DFT results

1. alpha-quartz SiO2 (space group P3121), (0001) surface, 9.1 Å film: DFT (PBEsol) electron affinity (EA) 4.75 eV; vs measured: SiO2 (phase not stated): electron affinity 0.9 eV
2. Si2CGe (space group P3m1, #156), (11-20) slab, film thickness 6.9 Å: DFT-LDA electron affinity (EA) 4.44 eV
3. InAuTe2 (space group R3m, #160), (11-20) slab, film thickness 9.3 Å: DFT (PBE) electron affinity (EA) 4.25 eV
4. CdHgS2 (space group P3m1), (11-20) surface, 4.2 Å film: PW91 electron affinity (EA) 3.92 eV
5. CdNiCl4 (space group C2/m), sheet, 1 layer: rVV10 electron affinity (EA) 5.81 eV
6. Cd3SSeTe (space group Imm2, #44), (010) slab, film thickness 6.6 Å: PW91 electron affinity (EA) 4.16 eV
7. Cd2HgS2Se (space group P3m1, #156), (11-20) slab, film thickness 8.4 Å: rSCAN electron affinity (EA) 4.45 eV
8. alpha-quartz GeO2 (space group P3_221, #154), (0001) slab, film thickness 5.8 Å: DFT (PBE) electron affinity (EA) 6.16 eV
9. Cd3ZnSe4 (space group P3m1), (11-20) surface, 8.4 Å film: DFT (PBEsol) electron affinity (EA) 4.20 eV
10. BaCuTeF (space group P4/nmm), (100) surface, 4.3 Å film: DFT-LDA electron affinity (EA) 2.86 eV
11. ordered InAs0.6Sb0.4 (space group R3m, #160), (11-20) slab, film thickness 8.9 Å: PBE+D3(BJ) electron affinity (EA) 3.94 eV
12. GeSc2SeTe3 (space group Imm2, #44), (100) slab, film thickness 14.5 Å: DFT (PBE) electron affinity (EA) 4.24 eV